Calculated properties

PBEsol predicts that SrCu3 in R-3m has a direction-averaged resistivity scaling figure of merit (ρ0λ) of 13.72 10⁻¹⁶ Ω m², a basal-plane ρλ of 10.71 10⁻¹⁶ Ω m², a c-axis resistivity–mean free path product of 31.28 10⁻¹⁶ Ω m², a Poisson's ratio (Hill) of 0.307, a polycrystalline longitudinal sound velocity of 4.058 km/s and a S-wave velocity of the polycrystalline material of 2.142 km/s.
PBEsol gives Sr2MgAu in No. 160 a direction-averaged resistivity scaling figure of merit (ρ0λ) of 19.34 10⁻¹⁶ Ω m², a basal-plane ρλ of 18.34 10⁻¹⁶ Ω m², a c-axis resistivity–mean free path product of 21.73 10⁻¹⁶ Ω m², a Poisson's ratio (Hill) of 0.349, a polycrystalline longitudinal sound velocity of 2.569 km/s and a S-wave velocity of the polycrystalline material of 1.237 km/s.
PBEsol predicts that NbPdZn2 in P4/mmm (remark: doubtful: it relaxed to a cell whose proportions differ from the given one's by over 8%) has a direction-averaged resistivity scaling figure of merit (ρ0λ) of 12.40 10⁻¹⁶ Ω m², a basal-plane ρλ of 11.01 10⁻¹⁶ Ω m², a c-axis resistivity–mean free path product of 16.61 10⁻¹⁶ Ω m², a Poisson's ratio (Hill) of 0.354, a polycrystalline longitudinal sound velocity of 4.981 km/s and a S-wave velocity of the polycrystalline material of 2.369 km/s.
PBEsol gives TaRhCu4 in No. 216 a direction-averaged resistivity scaling figure of merit (ρ0λ) of 30.16 10⁻¹⁶ Ω m², a Poisson's ratio (Hill) of 0.317, a polycrystalline longitudinal sound velocity of 5.353 km/s, a S-wave velocity of the polycrystalline material of 2.773 km/s and a θD from the mean sound velocity of 399.0 K.
PBEsol gives PdNiSi2 in No. 123 (remark: doubtful: it relaxed to a cell whose proportions differ from the given one's by over 8%) a direction-averaged resistivity scaling figure of merit (ρ0λ) of 9.402 10⁻¹⁶ Ω m², a basal-plane ρλ of 9.453 10⁻¹⁶ Ω m², a c-axis resistivity–mean free path product of 9.301 10⁻¹⁶ Ω m², a Poisson's ratio (Hill) of 0.456, a polycrystalline longitudinal sound velocity of 5.236 km/s and a S-wave velocity of the polycrystalline material of 1.493 km/s.
PBEsol gives Lu2NO in No. 166 a direction-averaged resistivity scaling figure of merit (ρ0λ) of 11.95 10⁻¹⁶ Ω m², a basal-plane ρλ of 11.27 10⁻¹⁶ Ω m², a c-axis resistivity–mean free path product of 13.60 10⁻¹⁶ Ω m², a Poisson's ratio (Hill) of 0.214, a polycrystalline longitudinal sound velocity of 5.351 km/s and a S-wave velocity of the polycrystalline material of 3.227 km/s.
PBEsol predicts that WVN in No. 156 has a direction-averaged resistivity scaling figure of merit (ρ0λ) of 5.704 10⁻¹⁶ Ω m², a basal-plane ρλ of 6.044 10⁻¹⁶ Ω m², a c-axis resistivity–mean free path product of 5.126 10⁻¹⁶ Ω m², a Poisson's ratio (Hill) of 0.321, a polycrystalline longitudinal sound velocity of 6.141 km/s and a S-wave velocity of the polycrystalline material of 3.151 km/s.
r2SCAN gives NiInCu2 in I-4m2 (on the lattice of NiAgCu2) a direction-averaged resistivity scaling figure of merit (ρ0λ) of 7.682 10⁻¹⁶ Ω m², a basal-plane ρλ of 8.236 10⁻¹⁶ Ω m² and a c-axis resistivity–mean free path product of 6.772 10⁻¹⁶ Ω m².
PBEsol gives BaMg2Au in No. 160 a direction-averaged resistivity scaling figure of merit (ρ0λ) of 15.95 10⁻¹⁶ Ω m², a basal-plane ρλ of 13.28 10⁻¹⁶ Ω m², a c-axis resistivity–mean free path product of 26.64 10⁻¹⁶ Ω m², a Poisson's ratio (Hill) of 0.314, a polycrystalline longitudinal sound velocity of 3.019 km/s and a S-wave velocity of the polycrystalline material of 1.571 km/s.
PBEsol predicts that TaZnGaSi in No. 119 has a direction-averaged resistivity scaling figure of merit (ρ0λ) of 14.77 10⁻¹⁶ Ω m², a basal-plane ρλ of 13.18 10⁻¹⁶ Ω m², a c-axis resistivity–mean free path product of 19.45 10⁻¹⁶ Ω m², a Poisson's ratio (Hill) of 0.260, a polycrystalline longitudinal sound velocity of 5.224 km/s and a S-wave velocity of the polycrystalline material of 2.974 km/s.
PBEsol predicts that LaAu4Sb in No. 216 has a direction-averaged resistivity scaling figure of merit (ρ0λ) of 49.54 10⁻¹⁶ Ω m², a Poisson's ratio (Hill) of 0.440, a polycrystalline longitudinal sound velocity of 3.144 km/s, a S-wave velocity of the polycrystalline material of 1.028 km/s and a θD from the mean sound velocity of 126.2 K.
PBEsol predicts that TaRuCu in I4mm has a direction-averaged resistivity scaling figure of merit (ρ0λ) of 33.21 10⁻¹⁶ Ω m², a basal-plane ρλ of 29.58 10⁻¹⁶ Ω m², a c-axis resistivity–mean free path product of 44.00 10⁻¹⁶ Ω m² and a Poisson's ratio (Hill) of 0.355.
PBEsol gives HfZrAg in No. 107 a direction-averaged resistivity scaling figure of merit (ρ0λ) of 17.56 10⁻¹⁶ Ω m², a basal-plane ρλ of 19.15 10⁻¹⁶ Ω m², a c-axis resistivity–mean free path product of 15.05 10⁻¹⁶ Ω m², a Poisson's ratio (Hill) of 0.317, a polycrystalline longitudinal sound velocity of 4.229 km/s and a S-wave velocity of the polycrystalline material of 2.188 km/s.
PBEsol gives HfIrAg2 in No. 123 a direction-averaged resistivity scaling figure of merit (ρ0λ) of 10.30 10⁻¹⁶ Ω m², a basal-plane ρλ of 9.322 10⁻¹⁶ Ω m², a c-axis resistivity–mean free path product of 13.04 10⁻¹⁶ Ω m², a Poisson's ratio (Hill) of 0.396, a polycrystalline longitudinal sound velocity of 3.896 km/s and a S-wave velocity of the polycrystalline material of 1.616 km/s.
r2SCAN predicts that MgNbRh2 in P4/mmm has a direction-averaged resistivity scaling figure of merit (ρ0λ) of 8.707 10⁻¹⁶ Ω m², a basal-plane ρλ of 10.05 10⁻¹⁶ Ω m², a c-axis resistivity–mean free path product of 6.868 10⁻¹⁶ Ω m², a Poisson's ratio (Hill) of 0.363, a polycrystalline longitudinal sound velocity of 4.756 km/s and a S-wave velocity of the polycrystalline material of 2.207 km/s.
PBEsol gives ZrZn2Sb in No. 119 a direction-averaged resistivity scaling figure of merit (ρ0λ) of 17.07 10⁻¹⁶ Ω m², a basal-plane ρλ of 15.10 10⁻¹⁶ Ω m², a c-axis resistivity–mean free path product of 23.12 10⁻¹⁶ Ω m², a Poisson's ratio (Hill) of 0.238, a polycrystalline longitudinal sound velocity of 4.940 km/s and a S-wave velocity of the polycrystalline material of 2.895 km/s.